Calculations on tetragonal ordered RaSrSi0.5Ge0.5 in P-4m2, No. 115 with PET-MAD-S 1.6 (machine-learned potential) yield a G_VRH of 13.89 GPa, a Hill Young's modulus EH of 35.94 GPa, a c11 of 46.63 GPa, a c12 of 29.01 GPa, a c13 of 11.43 GPa and a c33 of 64.35 GPa.